Calculated properties

crystal, symmetry, case, functional, computed band gap [eV]
Y3Pd2In3, P-62m, "-2.4% biaxial strain in the (0001) plane, other dimensions held", HSE06, 0.00